Computed values

Q: What does DFT-LDA give for BaSrLuBiO6 [F-43m] (remark: doubtful: it includes the strain energy of another functional's geometry)?
A: The mixing enthalpy with respect to Fm-3m Ba2LuBiO6 and Fm-3m Sr2LuBiO6 is 1.763 meV atom⁻¹.